MgZnSeTe (Pmm2), +0.5% biaxial strain in the (001) plane by WC => computed smallest valence-to-conduction band gap at the same k-point 1.314 eV
GeTiO3 (Pm-3m) by GW (G₀W₀@PBE) => computed smallest valence-to-conduction band gap at the same k-point 3.355 eV